{"formula": "AgZn2AlSe4", "sg": "I-42m", "xc": "HSE06 with spin-orbit coupling", "Eg,dir − Eg (HSE06+SOC) [eV]": 0.00, "Eg(HSE06) − Eg(HSE06+SOC) [eV]": 0.09}
{"formula": "Sc2Ti2O7", "sg": "Fd-3m", "xc": "HSEsol", "theoretical smallest valence-to-conduction band separation at the same k-point [eV]": 4.01, "density [g/cc]": 4.33, "E_compound − E_competing phases [meV per atom]": 85}